We ran ωB97X-D3(BJ) on BBr3 + SiHCl → BBr2SiHBrCl (insertion, gas phase) and found that its B···Br separation in the product after cleavage of this bond is 3.33 Å, its product Mayer bond order for the broken boron–bromine bond is 0.04, its length of the new boron–silicon bond in the reaction product is 2.00 Å, its Mayer bond order (MBO) of the newly formed B–Si bond in the product is 0.90, its length of the new silicon–bromine bond in the reaction product is 2.21 Å and its Mayer bond order (MBO) of the newly formed Si–Br bond in the product is 1.16.